Within LAK ΔSCF on r2SCAN geometries, an O atom (neighbours Ga at 1.86 Å (which has 4 O), In at 2.19 Å (5 O), In at 2.21 Å (6 O), In at 2.45 Å (6 O); 2.72 Å from the defect) at interstitial H (charge -1; as H on metal; nearest metals In at 1.8 Å, In at 2.1 Å, In at 3.1 Å, Ga at 3.3 Å and Ga at 3.3 Å) in amorphous In-Ga oxide (In:Ga = 1:1) (remark: not checked against measurements; a learned potential made the glass; usually not the lowest form at this charge; includes a lasting rearrangement of the glass; without the cell's charged background, about 0.2 eV higher per unit of positive charge) is found to have an O 1s BE shift vs. mean O BE of the defect-free film of -0.03 eV. Within r2SCAN ΔSCF, an O atom (neighbours Ga at 1.84 Å (which has 4 O), Ga at 1.88 Å (5 O), In at 2.18 Å (5 O)) in amorphous oxide with a metal composition of In:Ga:Zn = 1:2:1 (quenched, defect-free, sample ID 5) (remark: not checked against measurements; a learned potential made the glass) is found to have an O 1s BE shift vs. mean O BE of the defect-free film of 0.07 eV. Within r2SCAN ΔSCF, an O atom (bonded to 1 H at 1.01 Å, 1 Ti at 2.05 Å and 2 Hf at 2.33 to 2.34 Å; bonded to the added H; 2.2 Å into the monoclinic HfO2(010) from the electrode's outer plane) at H on O's site (2.0 Å into the monoclinic HfO2(010) from the electrode's outer plane) in a stack of stack of HfO2 (monoclinic, (010) orientation) between TiN(001) electrodes with its oxygen content raised by 7.5 atoms/nm² (remark: atoms' shifts narrowly missed their lab check; one small model of the interface; includes a wider rearrangement of the stack; atoms move off their sites; the shift's zero is unsure by a few tenths of an eV) is found to have a ΔBE(O 1s) vs. the defect-free m-HfO2(010) mean at 3–5.5 Å from the metal of 0.41 eV. Within LAK ΔSCF on r2SCAN geometries, an O atom (of a hydroxyl; neighbours Zn at 1.98 Å (which has 4 O), Zn at 2.07 Å (5 O), Zn at 2.40 Å (5 O); H at 0.977 Å; 0.98 Å from the defect) at interstitial H (charge +1; as a hydroxyl; nearest metals Zn at 2.4 Å, Zn at 2.5 Å, Zn at 2.6 Å, Zn at 2.8 Å and Zn at 2.8 Å) in amorphous Ga-Zn-O with Ga:Zn = 1:5 (remark: a learned potential made the glass; without the cell's charged background, about 0.2 eV higher per unit of positive charge) is found to have an O 1s BE shift vs. mean O BE of the defect-free film of 0.95 eV. An O atom (bonded to 1 H at 0.97 Å, 1 Si at 1.70 Å and 1 Zr at 2.22 Å; bonded to the added H; 2.3 Å into the amorphous SiO2 from the SiO2/Hf0.5Zr0.5O2 interface nearest the channel's lower face) at interstitial H (charge +1; 2.8 Å into the amorphous SiO2 from the SiO2/Hf0.5Zr0.5O2 interface nearest the channel's lower face) in a stack of Hf0.5Zr0.5O2/SiO2 on Si(001) was studied in r2SCAN ΔSCF on HSE06 geometries (remark: atoms' shifts narrowly missed their lab check; one small model of the interface), where its O 1s core-level shift relative to the mean binding energy inside the defect-free amorphous SiO2 on the channel's upper face equals 1.44 eV. Within r2SCAN ΔSCF, an O atom (of a hydroxyl; neighbours Zn at 1.96 Å (which has 3 O), Zn at 2.13 Å (4 O), Zn at 2.25 Å (4 O); H at 0.984 Å; 0.98 Å from the defect) at an O vacancy holding two H (charge +2; as one H on metal and a hydroxyl; the missing O was bonded to 1 Ga and 2 Zn; nearest metals Ga at 1.7 Å, Zn at 2.1 Å, Zn at 2.1 Å, Zn at 2.9 Å and Zn at 3.8 Å) in amorphous Ga-Zn-O with Ga:Zn = 1:1 (remark: a learned potential made the glass; without the cell's charged background, about 0.2 eV higher per unit of positive charge) is found to have an O 1s BE shift vs. mean O BE of the defect-free film of 1.67 eV. An O atom (of a hydroxyl; neighbours Ga at 1.96 Å (which has 5 O), In at 2.26 Å (6 O), In at 2.26 Å (6 O); H at 1.004 Å; 1.0 Å from the defect) at interstitial H (charge +1; as a hydroxyl; nearest metals Ga at 2.5 Å, Ga at 2.5 Å, Zn at 2.6 Å, In at 2.7 Å and In at 2.7 Å) in amorphous oxide with a metal composition of In:Ga:Zn = 2:1:2 was studied in LAK ΔSCF on r2SCAN geometries (remark: a learned potential made the glass; includes a lasting rearrangement of the glass; without the cell's charged background, about 0.2 eV higher per unit of positive charge), where its O 1s BE shift vs. mean O BE of the defect-free film equals 1.80 eV. Within LAK ΔSCF on r2SCAN geometries, an O atom (neighbours Ga at 1.80 Å (which has 4 O), Ga at 1.85 Å (4 O), In at 2.22 Å (6 O); 3.24 Å from the defect) at an O vacancy holding one H (charge +1; as H on metal; the missing O was bonded to 3 Ga; nearest metals Ga at 1.9 Å, Ga at 1.9 Å, Ga at 2.6 Å, In at 3.2 Å and Ga at 3.3 Å) in amorphous In-Ga oxide (In:Ga = 1:2) (remark: not checked against measurements; a learned potential made the glass; without the cell's charged background, about 0.2 eV higher per unit of positive charge) is found to have an O 1s BE shift vs. mean O BE of the defect-free film of 0.36 eV. Within HSE06 ΔSCF on r2SCAN geometries, an O atom (neighbours Ga at 1.85 Å (which has 4 O), Ga at 1.89 Å (5 O), Ga at 2.06 Å (6 O)) in amorphous Ga-Zn-O with Ga:Zn = 5:1 (quenched, defect-free, sample ID 6) (remark: not checked against measurements; a learned potential made the glass) is found to have an O 1s BE shift vs. mean O BE of the defect-free film of -0.44 eV. An O atom (of a hydroxyl; neighbours Zn at 2.07 Å (which has 4 O), In at 2.22 Å (6 O), In at 2.35 Å (6 O); H at 1.016 Å; 1.02 Å from the defect) at interstitial H (charge -1; as a hydroxyl; nearest metals Zn at 2.2 Å, Zn at 2.4 Å, In at 2.5 Å, Zn at 2.7 Å and In at 2.7 Å) in amorphous oxide with a metal composition of In:Ga:Zn = 5:1:6 was studied in r2SCAN ΔSCF (remark: a learned potential made the glass; it may ionize in a larger cell; metals trap two of the electrons, and in HSE06 such forms are almost never as stable as charge +1; without the cell's charged background, about 0.2 eV higher per unit of positive charge), where its O 1s BE shift vs. mean O BE of the defect-free film equals 1.11 eV. Within PBEsol ΔSCF on r2SCAN geometries, V_Y–Hf_Y in cubic Y2O3 in Ia-3 (charge -2, on the Y site with 6 O at 2.28 Å and the Y site with 6 O at 2.25 to 2.33 Å, atom: O with 3 Y at 2.13 to 2.24 Å, 2.6 Å from the defect) (remark: such values missed their lab check) is found to have a change in oxygen 1s binding energy from its perfect-crystal value of -1.23 eV. Within r2SCAN ΔSCF on r2SCAN+rVV10 geometries, an O atom (in C6H15O3Ti; bonded to C and Ti; one of 2 alike) of the adsorbed product of the step O-H* + Ti(OEt)4 → O-Ti(OEt)3* + EtOH on anatase TiO2(001) hydroxylated to 4.7 terminal OH groups/nm² (adsorbate coverage of 0.78 per nm²) (remark: not checked against measurements; the real surface's full reconstruction is left out; the product may have lower forms) is found to have a core-level O 1s binding-energy shift (relative to O bonded to C and Ti in gaseous Ti(OEt)4) of 0.21 eV, an initial-state part of the O 1s shift (relative to O bonded to C and Ti in gaseous Ti(OEt)4) of 1.42 eV and a final-state (screening) part of the O 1s shift (relative to O bonded to C and Ti in gaseous Ti(OEt)4) of -1.21 eV. An O atom (bonded to 3 Ga at 1.86 to 2.05 Å; 2.1 Å from the defect's centre; 1.6 Å into the β-Ga2O3 from the interface) at an O vacancy (charge +2; 3.1 Å into the β-Ga2O3 from the interface) in a stack of amorphous Al2O3 on β-Ga2O3(-201) was studied in PBEsol ΔSCF on HSE06 geometries (remark: atoms' shifts narrowly missed their lab check; one small model of the interface; the glass has partly ordered), where its O 1s CLS vs. the same atom with the defect absent equals 0.85 eV, its O 1s binding-energy shift excluding final-state screening, vs. the same atom with no defect equals 0.87 eV and its screening part of the defect-induced O 1s core-level shift (same atom, with vs. without the defect) equals -0.02 eV. An O atom (of a hydroxyl; neighbours Ga at 1.93 Å (which has 4 O), Ga at 1.95 Å (4 O); H at 0.973 Å; 0.97 Å from the defect) at an O vacancy with two H 3.4 and 5.8 Å away (charge +2; as one H on metal and a hydroxyl; the missing O was bonded to 2 Ga and 1 Zn; the metals nearest to the vacant site are Ga at 1.7 Å, Ga at 2.0 Å, Zn at 2.2 Å, Ga at 3.3 Å and Zn at 3.4 Å) in amorphous Ga-Zn-O with Ga:Zn = 2:1 was studied in HSE06 ΔSCF on r2SCAN geometries (remark: a learned potential made the glass; includes a lasting rearrangement of the glass; without the cell's charged background, about 0.2 eV higher per unit of positive charge), where its O 1s BE shift vs. mean O BE of the defect-free film equals 2.22 eV. Within r2SCAN ΔSCF, an O atom (neighbours In at 2.09 Å (which has 6 O), In at 2.10 Å (5 O), In at 2.22 Å (5 O); 2.62 Å from the defect) at an O vacancy holding one H (charge -1; as H on metal; the missing O was bonded to 3 In and 1 Zn; nearest metals In at 2.0 Å, In at 2.0 Å, Zn at 2.3 Å, In at 2.7 Å and Zn at 3.2 Å) in amorphous oxide with a metal composition of In:Ga:Zn = 4:2:3 (remark: not checked against measurements; a learned potential made the glass; it may ionize in a larger cell; metals trap two of the electrons, and in HSE06 such forms are almost never as stable as charge +1; without the cell's charged background, about 0.2 eV higher per unit of positive charge) is found to have an O 1s BE shift vs. mean O BE of the defect-free film of -1.25 eV. Within LAK ΔSCF on r2SCAN geometries, the O atom (of those within 4 Å) whose 1s level changes most at an O vacancy holding one H (charge +1) in amorphous oxide with a metal composition of In:Ga:Zn = 1:1:2 (remark: not checked against measurements; a learned potential made the glass; without the cell's charged background, about 0.2 eV higher per unit of positive charge; some sites include a lasting rearrangement of the glass) is found to have an O 1s BE shift vs. the defect-free film's O mean (average of 24 sites) of 0.30 eV, an O 1s core-level shift (CLS) from the mean O 1s BE of the defect-free film, minimum across 24 sites of -0.94 eV, a ΔBE(O 1s) relative to the O mean in the defect-free film (max of 24 sites) of 1.16 eV, an O 1s XPS binding energy shift from the oxygen average of the defect-free film, mean of the 3 sites coordinated to 1 Ga and 2 Zn of 0.10 eV, an O 1s XPS binding energy shift from the oxygen average of the defect-free film, mean of the 3 sites coordinated to 1 Ga and 3 Zn of 0.86 eV and an O 1s XPS binding energy shift from the oxygen average of the defect-free film, mean of the 3 sites coordinated to 1 In and 2 Ga of 0.55 eV. Within HSE06 ΔSCF, an O atom (bonded to 1 H at 0.97 Å and 2 Al at 1.83 to 1.90 Å; bonded to the added H; 1.7 Å into the amorphous Al2O3 from the interface) at W on In's site with added H (charge +4; at the interface) in a stack of amorphous Al2O3 film on bixbyite-phase In2O3(001) (remark: atoms' shifts narrowly missed their lab check; one small model of the interface; includes a wider rearrangement of the stack) is found to have an O 1s CLS vs. the same atom with the defect absent of 3.36 eV. Within r2SCAN ΔSCF, an O atom (neighbours In at 2.06 Å (which has 4 O), In at 2.21 Å (5 O), In at 2.21 Å (6 O), In at 2.37 Å (6 O); 2.76 Å from the defect) at an O vacancy (charge +2; the missing O was bonded to 4 In; nearest metals In at 2.2 Å, In at 2.4 Å, In at 2.5 Å, In at 2.5 Å and In at 3.0 Å) in amorphous oxide with a metal composition of In:Ga:Zn = 3:2:1 (remark: not checked against measurements; a learned potential made the glass; without the cell's charged background, about 0.2 eV higher per unit of positive charge) is found to have an O 1s BE shift vs. mean O BE of the defect-free film of 0.50 eV. Within HSE06 ΔSCF on r2SCAN geometries, the O atom (of those within 4 Å) whose 1s level changes most at interstitial H (charge -1) in amorphous In-Zn-O with In:Zn = 1:2 (remark: not checked against measurements; a learned potential made the glass; without the cell's charged background, about 0.2 eV higher per unit of positive charge; some sites may ionize in a larger cell; some sites aren't minima in HSE06; some sites include a lasting rearrangement of the glass; most sites probably have a lower form) is found to have an O 1s BE shift vs. the defect-free film's O mean (average of 28 sites) of -0.30 eV, an O 1s core-level shift (CLS) from the mean O 1s BE of the defect-free film, minimum across 28 sites of -1.07 eV, a ΔBE(O 1s) relative to the O mean in the defect-free film (max of 28 sites) of 0.48 eV, an O 1s XPS binding energy shift from the oxygen average of the defect-free film, mean of the 10 sites coordinated to 2 In and 2 Zn of -0.26 eV, a mean O 1s core-level binding-energy shift over the 3 sites bonded to 3 In (relative to the O mean in the defect-free film) of -0.84 eV and an O 1s XPS binding energy shift from the oxygen average of the defect-free film, mean of the 8 sites coordinated to 1 In and 3 Zn of -0.19 eV. Within r2SCAN ΔSCF on HSE06 geometries, an O atom (bonded to 2 Si at 1.63 to 1.65 Å with an angle of 124°; 2.6 Å from the defect's centre; 5.9 Å into the amorphous SiO2 from the interface) at an O vacancy (charge 0; 3.4 Å into the amorphous SiO2 from the interface) in a stack of SiO2/Si(110) interface (remark: atoms' shifts narrowly missed their lab check; one small model of the interface) is found to have an O 1s CLS vs. mean BE inside defect-free a-SiO2 of -0.28 eV. An O atom (neighbours Ga at 1.78 Å (which has 4 O), Zn at 1.91 Å (4 O), Zn at 1.94 Å (5 O); 3.29 Å from the defect) at an O vacancy holding one H (charge -1; as H on metal; the missing O was bonded to 2 Ga and 1 Zn; nearest metals Zn at 1.8 Å, Ga at 1.9 Å, Ga at 2.1 Å, Zn at 2.7 Å and Ga at 3.4 Å) in amorphous Ga-Zn oxide (Ga:Zn = 1:2) was studied in LAK ΔSCF on r2SCAN geometries (remark: not checked against measurements; a learned potential made the glass; metals trap two of the electrons, and in HSE06 such forms are almost never as stable as charge +1; without the cell's charged background, about 0.2 eV higher per unit of positive charge), where its O 1s BE shift vs. mean O BE of the defect-free film equals -0.45 eV. Within HSE06 ΔSCF, an O atom (bonded to 3 Si at 1.80 to 1.90 Å; 2.6 Å from the defect's centre; 0.4 Å into the 4H-SiC from the interface at the C face (000-1) of 4H-SiC) at a Si vacancy (charge +1; spin moment 1 μB; 1.4 Å into the 4H-SiC from the interface at the C face (000-1) of 4H-SiC) in a stack of 4H-SiC with SiO2 films on its polar faces (remark: atoms' shifts narrowly missed their lab check; one small model of the interface; the mean of any spin-split line; atoms move off their sites) is found to have an O 1s CLS vs. the same atom with the defect absent of 1.95 eV. Within r2SCAN ΔSCF on r2SCAN+rVV10 geometries, an O atom (in HO2; bonded to H and O, and to Zn of the surface; accepting an H bond from O, donating an H bond to O) of reacted H2O2 (split into HO2 (on Zn) and H (on O)) on hydroxylated wz-ZnO(0001) (5.6 μ-OH nm⁻²) (adsorbate coverage of 0.92 per nm²) (remark: not checked against measurements; the slab has an unscreened polarization field; other products may be lower) is found to have an O 1s core-electron binding energy shift (ΔCEBE) from the O with bonded neighbours H and O in H2O2 vapour of -5.28 eV, an O 1s initial-state CLS relative to the O bonded to H and O in the free H2O2 molecule of -2.35 eV and a ΔEFS(O 1s) relative to O bonded to H and O in gas-phase H2O2 of -2.93 eV. Within r2SCAN ΔSCF on HSE06 geometries, an O atom (bonded to 1 H at 1.01 Å, 1 Zn at 1.99 Å and 2 Hf at 2.13 to 2.66 Å; bonded to the added H; 0.4 Å into the amorphous HfO2 from the interface) at a Zn vacancy with added H (charge -1; 1.4 Å into the amorphous InGaZn4O7 from the interface) in a stack of a-HfO2/a-InGaZn4O7 stack (remark: atoms' shifts narrowly missed their lab check; one small model of the interface; includes a wider rearrangement of the stack; the passivant doesn't stay bonded at the defect) is found to have an O 1s CLS vs. mean BE inside defect-free a-HfO2 of 1.23 eV. Within PBEsol ΔSCF on r2SCAN+rVV10 geometries, an O atom (bonded to C, and to Ge of the surface) of intact adsorbed EtCOOH on bare Ge(100), with buckled dimers (p(2×2)) (coverage 0.78 per nm²) (remark: not checked against measurements; less sure, as electrons probably drifted into a level that the hole pulls down) is found to have a ΔEB(O 1s) relative to gaseous CH3CH2COOH, O bonded to C of -0.30 eV. Within PBEsol ΔSCF on HSE06 geometries, an O atom (bonded to 2 Si at 1.62 Å with an angle of 148°; 2.4 Å from the defect's centre; 5.5 Å into the amorphous SiO2 from the other interface) at an O vacancy (charge 0; 4.5 Å into the amorphous SiO2 from the interface) in a stack of SiO2 on the (001) surface of Si0.5Ge0.5 constrained in plane to the silicon lattice (remark: atoms' shifts narrowly missed their lab check; one small model of the interface; the alloy is an ordered stand-in) is found to have an O 1s CLS vs. the same atom with the defect absent of -0.11 eV, an O 1s binding-energy shift excluding final-state screening, vs. the same atom with no defect of 0.14 eV and a screening part of the defect-induced O 1s core-level shift (same atom, with vs. without the defect) of -0.25 eV. Ge on Zr's site next to Y on Zr's site in monoclinic ZrO2 in P21/c (charge -1, atom: O with 1 Ge at 1.85 Å, 1 Zr at 2.15 Å and 1 Y at 2.29 Å, 1.8 Å from the defect) was studied in PBEsol ΔSCF on r2SCAN geometries (remark: such values missed their lab check), where its O 1s core-level shift relative to the same site in the perfect crystal equals -0.17 eV and its O 1s BE shift referenced to the mean over O sites in the pristine host equals -0.39 eV. Within HSE06 ΔSCF on r2SCAN+rVV10 geometries, an O atom (in C2H5O2; bonded to C, and to Si of the surface) of reacted acetic acid (turned into C2H5O2 (with H from the slab, on Si)) on α-cristobalite SiO2(101) bearing 4.9 Si-H bonds per nm² (adsorbate coverage of 0.61 per nm²) (remark: not checked against measurements; other products may be lower) is found to have a ΔBE(O 1s) vs. O bonded to C in AcOH(g) of -0.64 eV. Nb on Hf's site next to Sc on Hf's site in monoclinic HfO2 in P21/c (charge 0, atom: O with 1 Nb at 1.88 Å, 1 Sc at 2.16 Å and 1 Hf at 2.19 Å, 1.9 Å from the defect) was studied in PBEsol ΔSCF on r2SCAN geometries (remark: such values missed their lab check), where its O 1s core-level shift relative to the same site in the perfect crystal equals 0.31 eV and its O 1s BE shift referenced to the mean over O sites in the pristine host equals 0.07 eV. An O atom (bonded to 1 S at 1.53 Å and 1 Ga at 1.92 Å with an angle of 131°; bonded to the added S; 3.4 Å into the amorphous InGaZnO4 from the interface) at an O vacancy with added S (charge +6; 2.8 Å into the amorphous InGaZnO4 from the interface) in a stack of a-SiO2/a-InGaZnO4 stack was studied in r2SCAN ΔSCF on HSE06 geometries (remark: atoms' shifts narrowly missed their lab check; one small model of the interface; includes a wider rearrangement of the stack; an unsure alignment; atoms move off their sites; the passivant doesn't stay bonded at the defect), where its O 1s CLS vs. the same atom with the defect absent equals 2.41 eV. An O atom (in OH; bonded to H, and to 3 La of the surface; donating an H bond to O) of reacted H2O2 (split into 2 × OH (on La)) on bare hexagonal La2O3(0001) (coverage 0.83 per nm²) was studied in PBEsol ΔSCF on r2SCAN+rVV10 geometries (remark: not checked against measurements; other products may be lower; a little less sure, as it converged slowly), where its O 1s core-electron binding energy shift (ΔCEBE) from the O with bonded neighbours H and O in H2O2 vapour equals -5.75 eV. Within HSE06 ΔSCF, an O atom (bonded to 3 Zr at 2.03 to 2.22 Å; 1.6 Å from the defect's centre; 1.9 Å into the amorphous ZrO2 from the interface) at an O vacancy (charge +2; 2.8 Å into the amorphous ZrO2 from the interface) in a stack of a-ZrO2/a-SiO2 stack (remark: atoms' shifts narrowly missed their lab check; one small model of the interface; includes a wider rearrangement of the stack; atoms move off their sites) is found to have an O 1s CLS vs. the same atom with the defect absent of 0.40 eV.